DFT results

α-aluminum(III) oxide (R-3c), Al_i, charge 0, spin 1/2, about C3 symmetry, nucleus: O with 4 Al at 1.81 to 2.02 Å, 1.81 Å from the atom with the most spin, mean of 3 alike | HSE (remark: the state is in doubt; the sign means little, as η is near 1) | ¹⁷O quadrupole coupling constant -1.63 MHz | η 0.94
monoclinic hafnium(IV) oxide (P2_1/c), (H_i–H_i) defect complex, charge -1, spin 1/2, about Ci symmetry, nucleus: O with 3 Hf at 2.04 to 2.10 Å and 2 H at 2.10 to 2.30 Å, 2.1 Å from the atom with the most spin, mean of 2 alike | r2SCAN on HSE06 geometries (remark: this charge is never the stable one) | ¹⁷O quadrupole coupling constant 1.01 MHz | ∫(ρ↑ − ρ↓) dV over the atom's Voronoi cell 0.011 electrons
alpha-quartz silicon(IV) oxide, (P_Si–F_O) defect complex, charge +1, spin 1/2, about C1 symmetry, nucleus: O with 1 P at 1.55 Å and 1 Si at 1.68 Å, 1.55 Å from the atom with the most spin | r2SCAN on HSE06 geometries (remark: this charge is never the stable one) | ¹⁷O quadrupole coupling constant -6.49 MHz | ∫(ρ↑ − ρ↓) dV over the atom's Voronoi cell 0.103 electrons